Task: estimate the r²SCAN result for intermetallic Mg3CdCu6Ga2 (No. 156).
Answer: energy of formation -0.20 eV/atom

Task: estimate the PET-OMat-S (machine-learned potential) result for a neutral vacancy on the cadmium sublattice (site 1 of 4) in Zn3Cd4S4Se3 (No. 160) (42 atoms per supercell, pure elements as reference).
Answer: defect formation energy 3.39 eV

Task: estimate the r²SCAN result for mercury at the copper position in CuCs5O2Te (No. 123) (1 out of 4).
Answer: lattice constant a 6.000 Å, lattice constant c 9.648 Å, mean distance from the doped site to its 2 nearest neighbours 1.971 Å and change in volume per atom 2.089 %

Task: estimate the PBEsol result for a (100)-oriented surface of lead tin selenide Pb4SnSe5 (No. 12) (slab thickness = 6.2 Å).
Answer: ionization energy 4.35 eV

Task: estimate the HSE06 result for a (100)-oriented surface of intermetallic La4Ag3Sn (No. 139) (slab thickness = 5.4 Å).
Answer: theoretical band gap 0.00 eV

Task: estimate the HSE06 result for a (111)-oriented surface of intermetallic Co3Ni (No. 221) (slab thickness = 8.0 Å) (remark: doubtful: the cells may be in different spin or electronic states, so their differences needn't come from the stated change).
Answer: net moment 1.74 μB/atom

Task: estimate the PBEsol result for the (001) surface of CrBr2 (P42/mnm) (9.4 Å film).
Answer: surface energy 0.46 J/m2

Q: What does r²SCAN+D4 give for Zn3Hg2S4Se (No. 8)?
A: The hole mass (harmonic mean over directions) is 0.284 m_e.

Task: estimate the PBEsol result for sulfur at the chlorine position (site 2 of 2) in sodium silver lead chloride Na2AgPbCl6 (No. 146) (1 out of 24).
Answer: density of states within about 0.4 eV of the Fermi level 0.285 states/eV per atom

Q: What does r²SCAN give for the lithium cerium bismuth arsenide Li6Ce2Bi3As (No. 8) (remark: doubtful: it includes the strain energy of another functional's geometry)?
A: The energy of mixing from Li3CeAs2 and Li3CeBi2 in the P-3m1 structure is 19.32 meV/atom.

Q: What does HSE06 give for a (11-20)-oriented surface of silver aluminium diselenide (No. 156) (slab thickness = 3.7 Å)?
A: The surface energy is -0.04 J/m2.

Q: What does rev-vdW-DF2 give for a neutral sulfur-on-carbon antisite defect in Sc4MgC2S (No. 187) (32 atoms per supercell, pure elements as reference) (remark: doubtful: it includes the strain energy of another functional's geometry)?
A: The defect formation energy is -2.47 eV.

Task: estimate the r²SCAN result for a (110)-oriented surface of intermetallic Ti4TaAl5 (No. 123) (slab thickness = 4.0 Å).
Answer: surface energy 1.87 J/m2

Task: estimate the mBEEF result for Al4NPAs2 (I-42m).
Answer: energy of formation -0.76 eV/atom

Q: What does HSE12 give for a (100)-oriented surface of intermetallic TiPd5Cu2 (No. 139) (slab thickness = 9.8 Å) (remark: doubtful: it includes the strain energy of another functional's geometry)?
A: The surface energy is 1.63 J/m2.

Task: estimate the r²SCAN+SOC result for a (10-10)-oriented surface of dimagnesium germanide (No. 189) (slab thickness = 18.5 Å).
Answer: work function 3.65 eV

Q: What does PBEsol give for the (001) surface of Au3Ag2In2 (C2/m) (12.9 Å film)?
A: The density of states within about 0.2 eV of the Fermi level is 0.307 states/eV per atom.

Task: estimate the PBEsol result for cadmium at the sodium position (site 2 of 2) in sodium lithium scandium chloride Na2LiScCl6 (No. 146) (1 out of 6).
Answer: substitution energy 3.24 eV

Task: estimate the PBEsol result for Sr substituting for Rb in RbEuAsS3 (P21/c) (1 in 4).
Answer: lattice constant a 8.791 Å, lattice constant b 8.209 Å, lattice constant c 8.562 Å, mean distance from the doped site to its 12 nearest neighbours 3.402 Å and change in volume per atom -2.412 %

Q: What does PBEsol give for a (010)-oriented surface of Cd3MgS2Te2 (No. 8) (slab thickness = 10.9 Å)?
A: The theoretical smallest direct gap is 1.676 eV.

Task: estimate the PBEsol+DMFT result for Fe5Co (P-3m1).
Answer: largest lasting moment of a d shell in the paramagnet 1.937 μB and largest instantaneous moment of a d shell 2.414 μB

Q: What does r²SCAN give for Sc3GeS2 (No. 164)?
A: The density of states within about 0.2 eV of the Fermi level is 0.350 states/eV per atom.

Q: What does rev-vdW-DF2 give for tin at the magnesium position (next to 3 Ni and 5 Rh) in intermetallic Mg4Rh3Ni (No. 166) (1 out of 16)?
A: The density of states within about 0.4 eV of the Fermi level is 0.549 states/eV per atom.

Q: What does HISS give for a (10-10)-oriented surface of intermetallic La6IrSn2 (No. 189) (slab thickness = 22.0 Å) (remark: doubtful: it includes the strain energy of another functional's geometry)?
A: The surface energy is 0.74 J/m2.

Task: estimate the TASK result for the (100) surface of SrPtAuSn2 (P4/nmm) (7.0 Å film) (remark: doubtful).
Answer: density of states within about 0.2 eV of the Fermi level 0.420 states/eV per atom

Q: What does HSE06 give for Cr substituting for Nb in NbRh (P4/mmm) (1 in 16)?
A: The density of states within about 0.4 eV of the Fermi level is 0.625 states/eV per atom.

Q: What does r²SCAN give for a (10-11)-oriented surface of intermetallic Ag3CuIn3 (No. 194) (slab thickness = 7.6 Å)?
A: The density of states within about 0.2 eV of the Fermi level is 0.426 states/eV per atom.

Q: What does r²SCAN give for a neutral vacancy on the fluorine sublattice (2-fold site) in thallium copper fluoride TlCuF3 (No. 140) (30-atom simulation cell)?
A: The mean outward shift of the defect site's first shell of neighbours is 0.038 Å and the largest shift of a host atom is 0.109 Å.

Task: estimate the PBEsol+U+SOC result for CrPO5 (No. 85).
Answer: mean electron mass 2.23 m_e

Task: estimate the HSE06 result for the (001) surface of ScSnTe (P4/nmm) (8.8 Å film) (remark: doubtful: it includes the strain energy of another functional's geometry).
Answer: surface energy 0.42 J/m2

Q: What does HSE06 give for a (110) surface slab of intermetallic SrCd2 (approximately 11 Å thick, with Mg on the outermost Cd sites)?
A: The work function is 3.03 eV.

Q: What does PBEsol give for InAl3As3Sb (Cm)?
A: The mean electron mass is 0.08 m_e.